{"compound": "Ga3Rh2Ru", "space_group": "No. 164", "system": "V(Ga)^× center (next to 7 Rh and 1 Ru), 36-atom cell, from the pure elements", "method": "SOGGA11", "remark": "doubtful: it includes the strain energy of another functional's geometry", "formation energy [eV]": 1.7}
{"compound": "pyrochlore bismuth platinate", "system": "As(Bi) center, 1 in 8", "method": "DD-RSH-CAM", "calculated widest gap near the Fermi level [eV]": 2.366, "calculated gap between filled and empty levels [eV]": 2.366}
{"compound": "NiNbTa", "space_group": "No. 69", "method": "PBEsol", "volume [Å³ per atom]": 15}
{"compound": "Sn5GaMn6Zr", "space_group": "No. 187", "method": "BEEF-vdW", "density of states within about 0.4 eV of the Fermi level [states/eV per atom]": 0.755, "spin polarisation near the Fermi level [%]": -15.82, "largest spin moment on one atom [μB]": 2.619}
{"compound": "HfTi3Bi2P2", "space_group": "P3m1", "system": "(11-20) surface, 7.3 Å film", "method": "r2SCAN", "work function [eV]": 4.2}
{"compound": "W2Ta2S7Se", "space_group": "No. 8", "method": "r2SCAN", "density of states within about 0.4 eV of the Fermi level [states/eV per atom]": 0.267}
{"compound": "Cu3AsTe4", "space_group": "No. 31", "system": "(010) slab, 14.3 Å film", "method": "PET-OMat-S (machine-learned potential)", "surface energy [J/m²]": 0.2}
{"compound": "Al2Y4La", "space_group": "No. 166", "method": "r2SCAN", "lattice constant a [Å]": 5.396, "lattice constant c [Å]": 23.69, "density [g/cm³]": 4.573, "mean distance to the nearest neighbour [Å]": 3.101, "shortest distance between two atoms [Å]": 2.983}
{"compound": "Nb2GaC (niobium gallium carbide)", "space_group": "No. 166", "system": "(11-20) slab, 4.7 Å film", "method": "PBEsol", "density of states within about 0.2 eV of the Fermi level [states/eV per atom]": 0.730}
{"compound": "Sn2Cu", "space_group": "No. 62", "system": "(100) slab, 5.3 Å film", "method": "PBEsol", "remark": "doubtful", "density of states within about 0.2 eV of the Fermi level [states/eV per atom]": 0.493}
{"compound": "InMg2N", "space_group": "No. 166", "system": "(11-20) slab, 8.0 Å film", "method": "optB88-vdW", "remark": "doubtful", "density of states within about 0.2 eV of the Fermi level [states/eV per atom]": 0.197}
{"compound": "PdNi4Co", "space_group": "No. 123", "method": "PBEsol+DMFT", "calculated band gap [eV]": 0.0}
{"compound": "TeS", "space_group": "No. 19", "method": "LDA", "calculated widest gap near the Fermi level [eV]": 0.799, "calculated gap between filled and empty levels [eV]": 0.799}
{"compound": "Cd3K3OCl8", "space_group": "No. 1", "system": "far pair", "method": "PBEsol", "calculated widest gap near the Fermi level [eV]": 1.480, "calculated gap between filled and empty levels [eV]": 0.659}
{"compound": "Ta2AuAl", "space_group": "P4/mmm", "system": "In substituting for Al, 1 in 8", "method": "r2SCAN", "lattice constant a [Å]": 2.872, "lattice constant c [Å]": 8.251, "mean distance from the doped site to its 12 nearest neighbours [Å]": 2.888, "change in volume per atom [%]": 1.188}
{"compound": "K2MgC2O6", "space_group": "R-3m", "system": "Ga substituting for Mg, 1 in 4", "method": "r2SCAN", "lattice constant a [Å]": 5.171, "lattice constant c [Å]": 17.32, "mean distance from the doped site to its 6 nearest neighbours [Å]": 2.205, "change in volume per atom [%]": 1.477}
{"compound": "Mo2TiWTe8", "space_group": "No. 187", "system": "P(Te) center (site 1 of 4), 1 in 24", "method": "optB86b-vdW", "density of states within about 0.4 eV of the Fermi level [states/eV per atom]": 0.346}
{"compound": "Zn3NiZr4", "space_group": "No. 123", "system": "Cu(Zn) center (site 2 of 2), 1 in 12", "method": "PBEsol", "substitution energy [eV]": 0.3}
{"compound": "Al3Co4Ge", "space_group": "No. 47", "system": "V(Co)^× center (next to 6 Al, 6 Co and 2 Ge), 32-atom cell, from the pure elements", "method": "SevenNet-l3i5 (machine-learned potential)", "formation energy [eV]": 0.7}
{"compound": "Cd7HgSe7Te", "space_group": "P3m1", "system": "neutral Se vacancy (site 5 of 7), 48-atom cell, from the pure elements", "method": "PBEsol", "formation energy [eV]": 2.8}
{"compound": "Pd7WAl16", "space_group": "Fmmm", "system": "close pair", "method": "r2SCAN", "remark": "doubtful", "interaction energy of the pair (negative for attraction) [eV]": -0.620}
{"compound": "Ca3Sr5Si4", "space_group": "No. 6", "system": "V(Sr)^× center (site 1 of 5), 24-atom cell", "method": "HSE06", "remark": "doubtful: differences from other cells or methods may come from unequal k-meshes, smearings or other settings", "largest spin moment on one atom [μB]": 0.182}
{"compound": "Ga6Ti5Hf", "space_group": "No. 71", "system": "V(Ga)^× center (next to 4 Ga, 2 Hf and 6 Ti), 36-atom cell", "method": "r2SCAN", "density of states within about 0.4 eV of the Fermi level [states/eV per atom]": 0.675}
{"compound": "Ta2NbMo2S10", "space_group": "Cm", "system": "sheet, 1 layer", "method": "vdW-DF", "remark": "doubtful: it includes the strain energy of another functional's geometry", "formation energy [eV per atom]": -1.0}
{"compound": "AlGa2PAs2", "space_group": "No. 5", "system": "V(As)^× center (site 3 of 4), 48-atom cell", "method": "PBEsol", "remark": "doubtful", "net spin moment of the cell [μB]": 0.500, "largest spin moment on one atom [μB]": 0.034}
{"compound": "Sn4HfS9Se", "space_group": "No. 8", "system": "free-standing 2D crystal, 1 layer", "method": "LDA", "ionization energy [eV]": 6.2}
{"compound": "Li2O (dilithium oxide)", "space_group": "No. 136", "system": "(101) slab, 10.0 Å film", "method": "LDA", "electron affinity [eV]": 1.3}
{"compound": "TaTlF6", "space_group": "No. 166", "method": "SevenNet-0 (machine-learned potential)", "remark": "without LO-TO splitting", "highest zone-center phonon [cm⁻¹]": 650}
{"compound": "ZnBeMgTe3", "space_group": "No. 156", "system": "Be(Zn)^× center, 24-atom cell, from the pure elements", "method": "PBEsol+D4+SOC", "formation energy [eV]": 0.1}
{"compound": "LaMgNO", "space_group": "No. 29", "system": "(100) slab, 5.7 Å film", "method": "r2SCAN", "surface energy [J/m²]": 0.8}
{"compound": "Ti3Si", "space_group": "Pm-3n", "system": "Nb substituting for Ti, 1 in 24", "method": "HSE06", "remark": "doubtful: the cells may differ in a second way, such as a distortion that only some of them made, so their differences needn't come from the stated change", "density of states within about 0.4 eV of the Fermi level [states/eV per atom]": 0.955}
{"compound": "Bi5Sb7", "space_group": "No. 8", "system": "(010) slab, 6.6 Å film", "method": "PBEsol+D3(BJ)", "electron affinity [eV]": 4.4}